Relaxed structures from a DFT study of an In vacancy near the interface of HfO2 on In-terminated InAs(001)

They can include metastable forms and reference structures, such as a clean host or a free molecule. Learned potentials proposed many of the starting structures, and made any amorphous part.

A periodic cell (As40H2Hf42In47O95, charge -3), relaxed in r2SCAN:
226
Lattice="12.2171 0 0 0 12.2171 0 -0.5656 0.4822 28.2393" pbc="T T T"
O 0.476 0.733 0.035
In 11.968 2.741 0.307
In 5.853 3.116 0.436
In 8.646 6.898 0.458
In 9.275 11.875 0.463
In 3.185 5.832 0.56
As 4.282 1.331 1.62
As 10.713 8.067 1.585
As 1.207 4.559 1.735
As 7.364 4.865 1.741
As 4.444 7.827 1.808
As 7.305 10.748 1.772
As 10.255 1.626 1.896
As 0.704 10.11 2.173
In 2.959 3.035 3.13
In 11.889 6.278 3.147
In 12.064 0.135 3.175
In 9.002 9.228 3.234
In 5.878 0.18 3.279
In 8.784 3.276 3.337
In 5.9 6.312 3.393
In 2.83 9.241 3.407
As 1.352 1.651 4.774
As 4.314 4.686 4.795
As 10.466 4.713 4.802
As 10.456 10.851 4.807
As 7.378 1.651 4.9
As 1.292 7.607 4.861
As 7.477 7.797 4.893
As 4.417 10.804 4.869
In 12.027 3.17 6.286
In 11.987 9.256 6.262
In 2.826 12.316 6.315
In 5.834 3.2 6.352
In 2.807 6.147 6.392
In 8.967 6.221 6.366
In 5.923 9.298 6.401
In 8.948 12.319 6.361
As 10.508 1.643 7.861
As 4.299 1.669 7.897
As 7.382 4.731 7.892
As 4.362 7.731 7.885
As 10.492 7.758 7.895
As 1.328 10.752 7.851
As 1.255 4.688 7.959
As 7.454 10.805 7.97
In 8.984 3.214 9.324
In 12.015 12.276 9.349
In 5.877 6.261 9.446
In 2.861 9.261 9.42
In 5.849 12.356 9.375
In 2.807 3.192 9.457
In 11.999 6.292 9.476
In 8.987 9.232 9.472
As 7.438 1.693 10.808
As 1.249 1.625 10.916
As 4.29 4.8 10.999
As 10.398 4.776 10.958
As 7.4 7.753 11.039
As 10.632 10.686 10.972
As 4.406 10.78 10.955
As 1.323 7.815 11.055
In 8.925 12.233 12.185
In 5.981 3.293 12.313
In 11.911 3.177 12.38
In 2.827 12.329 12.373
In 2.792 6.314 12.642
In 8.911 6.253 12.605
In 5.957 9.346 12.6
In -0.03 9.354 12.76
As 4.491 1.661 13.678
As 10.208 1.67 13.734
As 1.233 4.572 14.022
As 7.74 10.767 13.96
As 7.331 4.676 14.139
As 10.569 7.644 14.172
As 4.287 7.956 14.179
As 1.506 11.062 14.25
In 6.027 12.355 15.113
In 3.092 3.164 15.247
In 11.816 0.443 15.327
In 8.528 2.716 15.51
In 11.521 5.538 15.52
In 5.6 6.108 15.492
In 9.459 9.373 15.807
In 3.234 9.742 15.95
O 11.077 10.804 16.048
O 10.064 4.142 16.136
O 3.909 4.926 16.052
O 5.156 10.83 16.223
O 6.696 1.703 16.444
O 2.717 1.712 16.622
O -0.14 2.029 16.787
H 8.154 9.344 16.935
O 9.439 1.704 17.194
O 1.564 9.275 17.314
O 10.874 8.377 17.543
O 5.617 6.363 17.642
O 11.787 5.386 17.687
O 8.427 6.561 17.658
Hf 10.709 3.243 17.843
O 4.124 9.088 17.809
Hf -0.254 10.15 17.757
Hf 1.449 1.715 18.043
Hf 3.856 5.327 18.063
Hf 5.681 10.396 18.186
Hf 5.846 1.844 18.283
O 4.705 3.394 18.277
O 0.776 11.967 18.294
O 2.278 3.95 18.537
Hf 10.234 6.738 18.507
O 7.533 11.418 18.529
O 4.903 12.32 18.485
O 10.12 10.901 18.61
O 2.284 6.571 18.681
Hf 9.087 0.508 18.819
Hf 7.072 6.824 19.012
O 6.893 8.908 19.029
Hf 2.574 8.705 19.095
O 0.111 3.116 19.214
O 9.753 4.622 19.151
O 7.564 2.05 19.269
Hf 0.762 5.188 19.455
O 10.033 2.15 19.649
O 2.612 1.349 19.68
O 0.458 9.625 19.683
O 2.883 10.632 19.748
Hf 8.637 9.979 19.75
O 9.029 7.807 19.851
O 4.37 5.154 20.026
O 11.759 6.897 19.963
O 7.235 5.085 20.061
O 4.333 7.941 20.148
Hf 3.485 3.255 20.226
O 5.32 10.498 20.231
Hf 8.47 3.529 20.337
O 5.061 1.933 20.406
Hf 1.206 11.507 20.455
Hf 4.226 12.17 20.466
O 11.741 12.56 20.595
O 9.023 11.869 20.732
O 2.147 4.929 20.973
Hf 11.525 2.412 21.134
O 1.841 7.88 21.108
Hf -0.061 8.439 21.304
O 10.228 9.554 21.254
O -0.295 4.585 21.404
Hf 3.479 6.542 21.407
O 6.883 7.309 21.441
Hf 5.634 8.93 21.465
O 7.679 9.786 21.683
O 2.641 12.211 21.825
O 1.205 2.551 21.863
O 5.784 12.384 21.905
O 6.969 3.309 22.028
O 9.723 3.288 21.988
O 8.883 5.866 22.039
Hf 8.879 7.97 22.027
Hf 10.557 11.54 22.135
O 0.394 10.466 22.163
O 3.727 2.951 22.259
Hf 6.913 5.319 22.362
O 5.003 5.614 22.5
Hf 5.492 1.988 22.613
O 11.121 1.21 22.708
O 10.863 7.451 22.653
O 4.258 8.07 22.722
Hf 1.421 4.5 22.882
Hf 10.552 5.113 22.858
O 5.575 10.128 23.177
Hf 7.125 11.455 23.23
Hf 2.307 1.489 23.271
O 2.738 5.91 23.289
O 8.999 12.289 23.379
O 0.096 5.642 23.861
O 8.577 8.063 23.952
O 4.08 1.079 24.105
O 6.671 1.095 24.098
Hf 9.819 1.948 24.061
O 10.852 10.676 24.105
O 11.063 3.533 24.177
O 0.947 0.472 24.261
O 1.904 3.232 24.333
O 6.849 5.353 24.354
Hf 4.536 6.164 24.42
Hf 0.734 10.663 24.4
Hf 4.293 9.301 24.534
O 9.836 5.782 24.712
O 0.376 8.63 24.664
O 2.768 10.632 24.654
Hf 10.596 7.871 24.841
O 8.342 3.041 24.897
O 5.763 7.823 25.023
O 7.701 10.561 24.984
O 3.198 7.692 25.136
O 4.133 4.547 25.408
O 10.636 0.941 25.548
Hf 11.605 4.863 25.763
Hf 7.472 8.586 25.751
Hf 9.565 11.223 25.772
Hf 8.238 4.863 25.947
Hf 6.917 1.86 25.983
O 9.605 9.105 26.021
O 5.052 10.433 26.038
Hf 1.406 7.442 26.065
Hf 3.805 12.243 26.063
O 1.412 5.385 26.224
Hf 2.546 3.697 26.317
O 11.567 6.875 26.277
O 0.489 11.225 26.346
Hf 0.326 1.096 26.413
O 2.403 1.521 26.422
O 8.17 0.569 26.631
O 0.318 3.209 26.612
O 8.054 6.743 26.634
O 5.236 1.165 26.744
O 6.871 3.648 27.015
O 10.022 4.351 26.973
H 3.151 6.817 27.211
O 1.416 8.569 27.594
O 6.876 8.868 27.66
O 3.27 11.21 27.745
O 9.965 11.165 27.654
O 3.387 4.305 28.043
In 5.111 10.005 28.22
In 1.319 10.548 28.182

A periodic cell (As40H2Hf42In47O95, charge -2, net moment 1 μB), relaxed in r2SCAN:
226
Lattice="12.2171 0 0 0 12.2171 0 -0.5656 0.4822 28.2393" pbc="T T T"
O 0.501 0.707 0.043
In 11.973 2.713 0.3
In 5.915 3.214 0.401
In 8.754 7.002 0.406
In 9.242 11.859 0.442
In 3.182 5.837 0.522
As 4.377 1.408 1.589
As 1.218 4.548 1.712
As 7.444 4.971 1.731
As 4.419 7.829 1.79
As 10.807 8.114 1.776
As 7.296 10.734 1.781
As 10.214 1.625 1.86
As 0.609 10.078 2.092
In 2.971 3.033 3.106
In 11.927 0.11 3.213
In 11.981 6.213 3.229
In 5.878 0.183 3.278
In 8.784 3.294 3.325
In 8.967 9.277 3.314
In 5.896 6.34 3.381
In 2.756 9.164 3.394
As 1.34 1.61 4.714
As 4.321 4.691 4.775
As 10.46 4.702 4.814
As 4.356 10.791 4.806
As 7.379 1.665 4.889
As 1.289 7.6 4.933
As 7.462 7.794 4.911
As 10.427 10.854 4.886
In 12.036 3.138 6.269
In 5.829 3.204 6.347
In 11.979 9.259 6.323
In 2.812 12.309 6.301
In 8.921 0.145 6.405
In 2.846 6.132 6.42
In 8.961 6.217 6.382
In 5.881 9.315 6.376
As 4.287 1.665 7.876
As 10.517 1.654 7.877
As 1.254 4.672 7.941
As 7.374 4.727 7.894
As 4.366 7.744 7.895
As 10.477 7.75 7.913
As 1.332 10.761 7.866
As 7.422 10.806 7.957
In 8.981 3.222 9.335
In 2.857 9.26 9.437
In 12.011 12.276 9.368
In 5.831 12.359 9.376
In 2.803 3.183 9.455
In 5.878 6.264 9.453
In 12 6.275 9.477
In 8.963 9.236 9.474
As 7.43 1.691 10.8
As 1.248 1.627 10.921
As 4.284 4.798 10.989
As 10.396 4.776 10.964
As 7.392 7.755 11.045
As 10.616 10.684 10.969
As 4.401 10.783 10.96
As 1.315 7.807 11.051
In 8.912 12.234 12.188
In 5.975 3.292 12.31
In 11.908 3.175 12.388
In 2.821 12.329 12.381
In 2.788 6.31 12.643
In 8.908 6.258 12.611
In 5.952 9.35 12.608
In -0.04 9.348 12.76
As 4.489 1.66 13.677
As 10.201 1.668 13.732
As 1.233 4.57 14.023
As 7.737 10.765 13.966
As 7.327 4.676 14.133
As 10.565 7.644 14.175
As 4.282 7.953 14.176
As 1.496 11.057 14.247
In 6.023 12.355 15.115
In 3.094 3.165 15.248
In 11.808 0.442 15.328
In 8.526 2.719 15.511
In 11.522 5.538 15.52
In 5.599 6.108 15.492
In 9.461 9.368 15.821
In 3.232 9.738 15.951
O 11.077 10.801 16.049
O 10.065 4.142 16.133
O 3.909 4.926 16.053
O 5.149 10.829 16.222
O 6.694 1.705 16.441
O 2.719 1.712 16.621
O -0.141 2.026 16.786
H 8.146 9.342 16.935
O 9.437 1.705 17.193
O 1.565 9.275 17.314
O 10.872 8.379 17.543
O 5.618 6.36 17.641
O 11.787 5.386 17.686
O 8.428 6.562 17.655
Hf 10.709 3.243 17.842
O 4.126 9.084 17.81
Hf -0.251 10.153 17.758
Hf 1.45 1.717 18.041
Hf 3.858 5.324 18.065
Hf 5.681 10.395 18.184
Hf 5.846 1.843 18.281
O 4.703 3.391 18.28
O 0.776 11.967 18.293
O 2.278 3.946 18.539
Hf 10.235 6.737 18.505
O 7.533 11.419 18.528
O 4.904 12.319 18.486
O 10.12 10.904 18.611
O 2.286 6.569 18.684
Hf 9.085 0.511 18.817
Hf 7.073 6.824 19.009
O 6.894 8.907 19.029
Hf 2.577 8.703 19.095
O 0.111 3.117 19.213
O 9.753 4.622 19.15
O 7.563 2.051 19.27
Hf 0.764 5.187 19.453
O 10.033 2.15 19.649
O 2.606 1.341 19.682
O 0.46 9.627 19.683
Hf 8.638 9.98 19.746
O 2.886 10.629 19.75
O 9.029 7.806 19.851
O 4.37 5.15 20.029
O 11.76 6.897 19.962
O 7.237 5.087 20.064
Hf 3.481 3.253 20.228
O 4.336 7.939 20.153
O 5.323 10.496 20.233
Hf 8.472 3.528 20.335
O 5.058 1.932 20.409
Hf 1.21 11.513 20.446
Hf 4.228 12.167 20.465
O 11.739 12.559 20.594
O 9.018 11.87 20.734
O 2.147 4.929 20.976
Hf 11.527 2.41 21.133
O 1.843 7.879 21.111
Hf -0.059 8.436 21.296
O 10.23 9.555 21.252
O -0.292 4.584 21.405
Hf 3.479 6.539 21.408
O 6.886 7.31 21.443
Hf 5.636 8.93 21.466
O 7.681 9.787 21.685
O 2.643 12.209 21.829
O 1.209 2.552 21.862
O 5.786 12.383 21.904
O 6.971 3.31 22.028
O 9.726 3.285 21.991
O 8.887 5.867 22.04
Hf 8.883 7.97 22.02
Hf 10.557 11.543 22.127
O 0.398 10.47 22.161
O 3.727 2.948 22.265
Hf 6.917 5.322 22.355
O 5.007 5.613 22.501
Hf 5.497 1.991 22.606
O 11.13 1.209 22.712
O 10.864 7.451 22.652
O 4.264 8.069 22.728
Hf 1.422 4.497 22.884
Hf 10.557 5.113 22.854
O 5.585 10.126 23.188
Hf 7.134 11.456 23.21
Hf 2.312 1.487 23.268
O 2.743 5.904 23.294
O 9.005 12.293 23.382
O 0.1 5.644 23.866
O 8.58 8.066 23.951
O 4.079 1.07 24.116
O 6.677 1.1 24.091
Hf 9.822 1.95 24.058
O 10.853 10.673 24.098
O 11.07 3.534 24.176
O 0.959 0.471 24.273
O 1.904 3.229 24.34
O 6.853 5.365 24.355
Hf 4.545 6.159 24.419
Hf 0.735 10.658 24.37
Hf 4.292 9.297 24.533
O 9.836 5.778 24.71
O 0.379 8.627 24.659
O 2.766 10.624 24.666
Hf 10.599 7.868 24.835
O 8.349 3.049 24.903
O 5.761 7.823 25.041
O 7.711 10.568 24.977
O 3.199 7.688 25.128
O 4.143 4.537 25.406
O 10.64 0.944 25.551
Hf 7.477 8.604 25.723
Hf 11.604 4.854 25.763
Hf 9.576 11.224 25.766
Hf 8.248 4.878 25.934
Hf 6.916 1.862 25.972
Hf 1.406 7.423 26.039
O 9.616 9.107 26.02
O 5.048 10.422 26.056
Hf 3.805 12.245 26.059
O 1.414 5.375 26.229
Hf 2.558 3.689 26.314
O 11.567 6.868 26.271
O 0.455 11.21 26.328
Hf 0.332 1.087 26.408
O 2.409 1.52 26.431
O 8.171 0.573 26.62
O 0.315 3.199 26.623
O 8.086 6.765 26.634
O 5.247 1.147 26.743
O 6.868 3.661 27.007
O 10.022 4.353 26.975
H 3.188 6.814 27.187
O 1.408 8.518 27.598
O 6.933 8.916 27.659
O 9.952 11.152 27.66
O 3.241 11.201 27.75
O 3.409 4.319 28.035
In 1.298 10.504 28.12
In 5.109 9.999 28.21

A periodic cell (As40H2Hf42In47O95, charge +1), relaxed in r2SCAN:
226
Lattice="12.2171 0 0 0 12.2171 0 -0.5656 0.4822 28.2393" pbc="T T T"
In 5.807 9.524 0.009
O 1.504 0.006 0.125
In 5.928 3.276 0.242
In 11.792 3.067 0.329
In 8.625 6.817 0.426
In 9.3 11.969 0.438
In 2.696 6.621 0.798
As 2.989 11.76 0.932
As 10.643 7.947 1.65
As 4.437 1.558 1.724
As 1.187 4.699 1.743
As 7.335 10.873 1.741
As 7.36 4.905 1.768
As 10.613 1.45 1.941
As 4.321 8.262 1.922
In 2.861 3.152 3.179
In 8.953 3.217 3.248
In 8.976 9.376 3.222
In 11.943 6.271 3.29
In 5.781 6.448 3.326
In 2.457 9.849 3.326
In 5.884 0.167 3.392
In 0.18 11.955 3.38
As 4.295 4.779 4.741
As 1.293 7.843 4.745
As 1.334 1.7 4.794
As 7.421 1.744 4.826
As 10.427 4.753 4.812
As 7.456 7.859 4.792
As 10.446 10.864 4.834
As 4.343 10.895 4.91
In 12.015 3.232 6.315
In 5.852 3.291 6.313
In 2.782 6.302 6.31
In 8.909 6.291 6.348
In 11.958 9.287 6.339
In 8.937 0.189 6.361
In 2.858 0.258 6.403
In 5.902 9.338 6.366
As 1.331 10.829 7.833
As 10.508 1.693 7.856
As 4.356 1.789 7.917
As 1.265 4.801 7.891
As 7.367 4.794 7.873
As 4.354 7.79 7.851
As 10.452 7.78 7.894
As 7.438 10.854 7.916
In 8.971 3.265 9.318
In 5.858 0.18 9.378
In 2.801 3.296 9.438
In 5.846 6.306 9.442
In 2.849 9.318 9.408
In 12.011 12.317 9.363
In 11.982 6.326 9.48
In 8.96 9.286 9.464
As 7.441 1.734 10.797
As 1.255 1.691 10.88
As 10.391 4.806 10.949
As 4.4 10.819 10.936
As 4.284 4.85 11.005
As 1.319 7.85 11.027
As 7.388 7.786 11.017
As 10.622 10.717 10.958
In 8.937 12.283 12.173
In 5.971 3.317 12.31
In 11.904 3.203 12.376
In 2.804 12.364 12.35
In 2.765 6.349 12.643
In 8.901 6.288 12.599
In 5.928 9.351 12.583
In -0.036 9.367 12.75
As 4.478 1.675 13.66
As 10.213 1.692 13.742
As 7.698 10.817 13.918
As 1.22 4.599 14.02
As 7.326 4.693 14.132
As 10.557 7.672 14.169
As 4.28 7.959 14.183
As 1.507 11.068 14.232
In 5.98 12.363 15.121
In 3.072 3.166 15.228
In 11.817 0.429 15.31
In 8.513 2.728 15.506
In 11.501 5.551 15.519
In 5.575 6.093 15.495
In 9.375 9.475 15.675
In 3.232 9.728 15.951
O 11.053 10.803 16.05
O 10.062 4.139 16.147
O 3.909 4.893 16.087
O 5.148 10.821 16.248
O 6.672 1.696 16.458
O 2.732 1.716 16.622
O -0.15 1.998 16.8
H 8.223 9.334 16.951
O 9.41 1.7 17.204
O 1.576 9.259 17.319
O 10.906 8.348 17.604
O 11.783 5.362 17.704
O 5.616 6.326 17.664
O 8.433 6.539 17.668
Hf -0.272 10.106 17.732
Hf 10.705 3.223 17.837
O 4.135 9.049 17.833
Hf 1.456 1.695 18.03
Hf 3.875 5.274 18.093
Hf 5.68 10.364 18.196
Hf 5.836 1.805 18.288
O 4.692 3.348 18.341
O 0.795 11.941 18.289
Hf 10.24 6.717 18.513
O 7.528 11.4 18.545
O 4.9 12.28 18.531
O 2.276 3.907 18.578
O 10.118 10.897 18.637
O 2.305 6.535 18.722
Hf 9.077 0.496 18.81
Hf 7.077 6.809 19
O 6.92 8.882 19.009
Hf 2.581 8.675 19.088
O 0.103 3.088 19.222
O 9.742 4.588 19.175
O 7.545 2.026 19.291
Hf 0.768 5.159 19.448
O 2.58 1.269 19.698
O 10.024 2.117 19.666
O 0.469 9.619 19.672
Hf 8.641 9.959 19.734
O 2.909 10.579 19.793
O 9.022 7.766 19.894
O 11.767 6.859 19.979
O 4.355 5.102 20.081
O 7.238 5.082 20.108
O 4.354 7.909 20.221
Hf 3.448 3.212 20.271
Hf 8.472 3.49 20.34
O 5.347 10.446 20.274
Hf 1.23 11.52 20.387
O 5.029 1.889 20.465
Hf 4.238 12.114 20.494
O 11.722 12.528 20.572
O 8.98 11.845 20.773
O 2.134 4.917 21.014
Hf 11.542 2.372 21.114
O 1.843 7.864 21.128
O 10.223 9.53 21.239
Hf -0.053 8.421 21.254
O -0.286 4.541 21.411
Hf 3.454 6.514 21.428
O 6.884 7.318 21.516
Hf 5.611 8.91 21.542
O 7.679 9.763 21.741
O 1.244 2.528 21.835
O 2.633 12.188 21.86
O 5.824 12.333 21.922
O 9.736 3.228 22.012
O 6.971 3.285 22.041
Hf 8.882 7.962 22.031
O 8.873 5.854 22.088
Hf 10.573 11.509 22.073
O 0.408 10.458 22.155
O 3.722 2.921 22.327
Hf 6.893 5.307 22.301
O 4.995 5.628 22.525
Hf 5.509 1.961 22.596
O 10.868 7.419 22.634
O 11.22 1.155 22.728
Hf 10.559 5.079 22.814
O 4.22 8.075 22.822
Hf 1.409 4.483 22.907
Hf 7.179 11.406 23.178
Hf 2.294 1.464 23.26
O 5.609 10.113 23.31
O 2.731 5.888 23.351
O 9.059 12.271 23.469
O 0.076 5.654 23.879
Hf 9.896 1.924 24.03
O 8.685 8.069 24.031
O 10.833 10.582 23.978
O 4.088 1.026 24.09
O 6.7 1.066 24.095
O 11.161 3.489 24.138
O 6.845 5.373 24.348
Hf 0.707 10.55 24.338
O 1.826 3.177 24.352
Hf 4.553 6.136 24.439
O 1.034 12.613 24.443
Hf 4.257 9.256 24.6
O 9.848 5.684 24.692
O 0.422 8.53 24.681
O 2.73 10.556 24.731
Hf 10.659 7.736 24.771
O 8.43 3.041 24.883
O 7.841 10.509 24.997
O 5.788 7.83 25.099
O 3.23 7.618 25.308
O 4.173 4.492 25.385
O 10.721 0.945 25.566
Hf 9.709 11.254 25.633
Hf 11.614 4.717 25.739
Hf 7.501 8.569 25.722
Hf 8.22 4.895 25.843
Hf 7.025 1.848 25.933
Hf 3.936 12.308 25.96
Hf 1.377 7.291 26.087
O 9.947 9.121 26.106
O 4.991 10.448 26.149
O 1.366 5.244 26.219
O 0.025 11.005 26.23
Hf 2.613 3.64 26.31
O 11.554 6.747 26.265
Hf 0.461 0.893 26.399
O 2.474 1.498 26.372
O 8.274 0.552 26.61
O 8.159 6.771 26.604
O 5.311 1.241 26.703
O 0.181 2.955 26.817
O 6.913 3.667 26.948
O 10.018 4.395 27.004
H 2.838 6.717 27.46
O 0.956 8.453 27.677
O 6.986 8.873 27.672
O 10.055 11.209 27.683
In 11.368 9.555 27.765
O 3.38 11.552 27.869
O 3.432 4.156 27.978

A periodic cell (As40H2Hf42In47O95, charge +1), relaxed in r2SCAN:
226
Lattice="12.2171 0 0 0 12.2171 0 -0.5656 0.4822 28.2393" pbc="T T T"
In 5.89 9.634 0.042
In 11.823 2.723 0.196
In 8.677 6.898 0.417
In 9.4 11.968 0.414
In 2.724 6.648 0.839
As 3.417 0.195 1.024
As 1.06 4.728 1.606
As 7.225 4.986 1.578
As 10.668 8.058 1.621
As 7.393 10.928 1.764
As 10.235 1.7 1.936
As 4.464 8.196 1.905
As 1.55 10.941 1.898
In 5.441 12.261 3.025
In 12.026 0.212 3.238
In 11.781 6.267 3.213
In 8.972 9.365 3.242
In 8.582 3.284 3.251
In 5.828 6.449 3.286
In 2.451 3.616 3.479
In 2.78 9.37 3.579
As 7.055 1.629 4.639
As 1.291 1.72 4.839
As 10.281 4.718 4.752
As 4.319 4.853 4.801
As 1.164 7.706 4.825
As 7.45 7.853 4.82
As 10.457 10.919 4.786
As 4.366 10.873 5.015
In 8.779 0.207 6.196
In 5.78 3.21 6.325
In 11.884 3.245 6.321
In 11.918 9.327 6.335
In 2.81 0.203 6.438
In 2.734 6.296 6.41
In 8.882 6.277 6.365
In 5.927 9.317 6.428
As 10.366 1.663 7.788
As 4.273 1.771 7.947
As 1.186 4.767 7.91
As 7.307 4.762 7.85
As 4.328 7.794 7.893
As 10.418 7.794 7.885
As 1.272 10.82 7.866
As 7.44 10.878 7.918
In 8.914 3.259 9.314
In 11.908 12.328 9.334
In 5.826 0.176 9.38
In 2.818 9.319 9.442
In 2.728 3.279 9.471
In 5.812 6.273 9.452
In 11.938 6.338 9.486
In 8.938 9.29 9.472
As 7.408 1.722 10.807
As 1.182 1.664 10.877
As 10.353 4.797 10.939
As 4.382 10.819 10.947
As 4.244 4.829 11.014
As 1.287 7.842 11.038
As 7.358 7.777 11.007
As 10.589 10.715 10.968
In 8.894 12.264 12.193
In 5.942 3.305 12.324
In 2.774 12.365 12.347
In 11.869 3.203 12.381
In 8.876 6.285 12.596
In 5.924 9.353 12.593
In 2.745 6.343 12.652
In -0.054 9.372 12.762
As 4.454 1.663 13.67
As 10.198 1.675 13.74
As 7.704 10.781 13.949
As 1.217 4.577 14.018
As 7.321 4.681 14.13
As 10.554 7.65 14.163
As 4.269 7.955 14.175
As 1.501 11.063 14.235
In 5.984 12.352 15.116
In 11.815 0.432 15.316
In 3.077 3.17 15.254
In 8.527 2.721 15.515
In 11.518 5.542 15.524
In 5.582 6.098 15.483
In 9.434 9.416 15.749
In 3.242 9.719 15.959
O 10.082 4.128 16.149
O 3.906 4.914 16.085
O 11.083 10.795 16.058
O 5.147 10.811 16.242
O 6.697 1.694 16.436
O 2.777 1.72 16.654
O -0.108 1.996 16.794
H 8.207 9.335 16.954
O 9.454 1.683 17.192
O 1.596 9.255 17.321
O 5.643 6.344 17.643
O 8.468 6.529 17.65
O 10.919 8.349 17.572
O 11.821 5.352 17.706
Hf -0.238 10.112 17.745
Hf 10.743 3.213 17.835
O 4.153 9.037 17.836
Hf 1.484 1.675 18.049
Hf 3.895 5.313 18.091
Hf 5.695 10.36 18.192
Hf 5.866 1.817 18.276
O 4.745 3.385 18.332
O 0.826 11.932 18.3
Hf 10.273 6.71 18.504
O 7.551 11.397 18.54
O 4.928 12.288 18.506
O 2.322 3.934 18.588
O 10.142 10.883 18.632
O 2.319 6.55 18.726
Hf 9.106 0.49 18.806
Hf 7.112 6.805 18.985
O 6.932 8.878 19.001
Hf 2.604 8.674 19.103
O 0.15 3.073 19.22
O 9.78 4.588 19.162
O 7.585 2.033 19.261
Hf 0.802 5.153 19.468
O 2.623 1.317 19.718
O 10.058 2.115 19.652
O 0.502 9.601 19.683
Hf 8.654 9.955 19.729
O 2.927 10.598 19.766
O 9.041 7.765 19.864
O 11.786 6.863 19.975
O 7.269 5.08 20.087
O 4.404 5.15 20.077
Hf 3.538 3.236 20.237
O 4.347 7.926 20.241
Hf 8.505 3.499 20.325
O 5.359 10.449 20.262
O 5.098 1.893 20.423
Hf 1.246 11.49 20.428
Hf 4.261 12.128 20.47
O 11.759 12.515 20.571
O 9.013 11.84 20.761
O 2.19 4.9 21.04
Hf 11.571 2.373 21.113
O 1.861 7.837 21.165
O 10.237 9.519 21.239
Hf -0.029 8.404 21.275
O -0.242 4.543 21.384
Hf 3.496 6.511 21.469
O 6.893 7.304 21.49
Hf 5.63 8.91 21.538
O 7.685 9.76 21.72
O 1.218 2.513 21.95
O 2.677 12.169 21.852
O 5.835 12.339 21.903
O 9.77 3.248 21.991
O 7.004 3.287 22.024
Hf 8.905 7.943 22.01
O 8.911 5.843 22.065
Hf 10.581 11.489 22.085
O 0.416 10.444 22.169
O 3.768 2.889 22.283
Hf 6.92 5.309 22.304
Hf 5.55 1.96 22.581
O 5.021 5.588 22.573
O 10.897 7.427 22.646
O 11.163 1.146 22.68
Hf 10.617 5.094 22.8
O 4.265 8.043 22.848
Hf 1.489 4.448 22.931
Hf 7.175 11.405 23.16
Hf 2.342 1.418 23.279
O 5.587 10.127 23.275
O 2.8 5.859 23.415
O 9.06 12.217 23.454
O 0.149 5.627 23.847
Hf 9.882 1.94 23.982
O 8.648 8.046 23.971
O 10.848 10.544 24.048
O 4.121 1.008 24.139
O 6.733 1.073 24.077
O 11.172 3.497 24.139
O 0.958 0.421 24.298
O 6.883 5.391 24.345
O 2.1 3.204 24.388
Hf 0.744 10.61 24.359
Hf 4.601 6.204 24.488
Hf 4.279 9.301 24.616
O 9.906 5.75 24.669
O 0.448 8.576 24.7
O 2.752 10.606 24.709
O 8.419 3.04 24.828
Hf 10.657 7.851 24.79
O 7.739 10.524 24.988
O 5.798 7.854 25.095
O 3.246 7.681 25.331
O 10.653 0.911 25.496
Hf 9.611 11.19 25.633
Hf 11.666 4.819 25.717
Hf 7.562 8.56 25.724
O 4.272 4.766 25.841
Hf 8.324 4.9 25.801
Hf 7.042 1.854 25.923
O 9.721 9.108 26.037
Hf 3.909 12.337 26.038
Hf 1.393 7.386 26.121
O 1.44 5.352 26.235
O 4.922 10.477 26.202
O 11.576 6.824 26.25
O 0.26 11.086 26.328
Hf 0.293 0.958 26.402
O 2.353 1.393 26.43
Hf 2.467 3.582 26.412
O 8.248 0.522 26.627
O 5.29 1.342 26.643
O 0.369 3.147 26.628
O 8.144 6.732 26.629
O 6.986 3.705 26.879
O 10.082 4.303 26.925
H 2.947 6.645 27.557
O 6.984 8.894 27.649
O 1.05 8.49 27.748
O 10.058 11.119 27.65
In 5.236 4.424 27.809
O 3.412 3.616 28.141
O 3.61 11.735 28.116
O -0.336 1.177 28.208
In -0.347 10.097 28.188
